Computed values

Sc5GaP6 (scandium gallium phosphide) (space group P4/mmm) was studied in PET-OMAD-S (machine-learned potential), where its elastic constant C44 equals 23.91 GPa, its Poisson's ratio (Hill average) equals 0.289, its longitudinal speed of sound in a polycrystal equals 6.530 km/s, its transverse speed of sound in a polycrystal equals 3.558 km/s and its elastic Debye temperature equals 450.9 K.
ZrNi2Si5 (zirconium nickel silicide) (space group I4/mmm) was studied in PBEsol+DMFT, where its largest lasting moment of a d shell in the paramagnet equals 0.049 μB, its largest instantaneous moment of a d shell equals 0.957 μB and its mass enhancement of the quasiparticles equals 1.066.
Within LAK, Al3Ga2BAs6 (space group Cm) (remark: doubtful: it includes the strain energy of another functional's geometry) is found to have a formation energy of -0.35 eV per atom.
UCo2Si2 (uranium cobalt silicide) (space group P4/nmm) was studied in PET-OMat-S (machine-learned potential), where its shear modulus (Hill average) equals 63.51 GPa, its Young's modulus (Hill average) equals 169.3 GPa, its elastic constant C11 equals 253.8 GPa, its elastic constant C12 equals 99.92 GPa, its elastic constant C13 equals 145.8 GPa and its elastic constant C33 equals 234.7 GPa.
ordered Cd0.5Zn0.5Te (space group R3m) (-3% biaxial strain in the (0001) plane, other dimensions held) was studied in vdW-DF-cx+U, where its energy relative to the unstrained cell equals 18.32 meV/atom and its mean in-plane stress, positive in tension equals -3.347 GPa.
Mn2V2Cr3Ru (space group Pmmm) was studied in DFT-LDA, where its theoretical band gap equals 0.00 eV.
Within GGA-PBEsol, PbLiTeF (space group P4/nmm) is found to have a shear modulus (Hill average) of 21.14 GPa, a Young's modulus (Hill average) of 55.10 GPa, an elastic constant C11 of 82.09 GPa, an elastic constant C12 of 31.95 GPa and an elastic constant C13 of 35.07 GPa.
Within GGA-PBEsol, Co9ZnGa2 (space group P4/mmm) (at 8 GPa) is found to have a density of states within about 0.4 eV of the Fermi level of 1.441 states/eV per atom, a spin polarisation near the Fermi level of -67.83 % and a largest spin moment on one atom of 1.518 μB.
Cr3FeS4 (space group I-42m) was studied in MACE-MPA-0 (machine-learned potential), where its volume equals 18.5 Å³ per atom.
Within r²SCAN, Pd4Zr3Sb2As2 (space group I-42m) (on the lattice of Zr3Ni4Sb2As2) is found to have a density of states within about 0.4 eV of the Fermi level of 0.328 states/eV per atom.
PtNiCo2W2Ti2 (space group Cmmm) was studied in N12-SX, where its density of states within about 0.2 eV of the Fermi level equals 0.573 states/eV per atom.
Ba2AgIn2O6 (space group C2/m) was studied in GGA-PBEsol, where its formation energy equals -1.69 eV per atom.
Within HSE06+BSE, Ba2MoWO8 (barium molybdenum tungsten oxide) (space group I-4) is found to have a binding energy of the lowest direct exciton of 2.216 eV, an energy of the lowest bright exciton of 4.636 eV and a refractive index at 589 nm with excitons of 1.932.
Ru4Pd5 (space group I4/mmm) was studied in r²SCAN+rVV10, where its density of states within about 0.2 eV of the Fermi level equals 1.334 states/eV per atom.
Within GGA-PBEsol, Ge3Se2Te (space group P2/m) is found to have a volume of 22.9 Å³ per atom.
Cu2TiS3 (copper titanium sulfide) (space group Cc) was studied in PET-OMAD-S (machine-learned potential), where its lowest optical phonon at the zone centre (negative if imaginary) equals 36.84 cm⁻¹.